DFT results

With r2SCAN with HSE06 band edges, we obtain for Nd on Ca's site in Ca4MgSi2N6 in Fddd (site 16g at 0.12 0.12 0.29) (remark: further charges may be stable) a unpaired electrons outside 4f shells (charge +1) of 0.00 and a unpaired electrons outside 4f shells (charge 0) of 1.
Calculations on interstitial Sm in SmOF in R-3m with r2SCAN with HSE06 band edges yield a unpaired electrons outside 4f shells (charge +3) of 0.00, a unpaired electrons outside 4f shells (charge +2) of 1, a unpaired electrons outside 4f shells (charge +1) of 2, a unpaired electrons outside 4f shells (charge 0) of 1 and a unpaired electrons outside 4f shells (charge -1) of 0.00.